Calculated properties

tetragonal BeCdSnGeP4 [No. 82] by HSE06 -> calculated min. direct gap 1.735 eV
trigonal ZrSnSe2Te2 [No. 164] by OFR2 -> density of states N(E) averaged over approximately EF ± 0.4 eV 0.255 states/eV per atom
Ni3B2 [Immm], -1% uniaxial strain along [001] by PBEsol -> cell volume per atom 8 Å3/atom
tetragonal Cr2Ru3Sn [No. 123], on the lattice of Cr2Ru3Al by r²SCAN -> density of states N(E) averaged over approximately EF ± 0.2 eV 0.916 states/eV per atom, spin polarization near the Fermi level 90.83 %, highest spin magnetic moment among all atomic sites 2.098 μ_B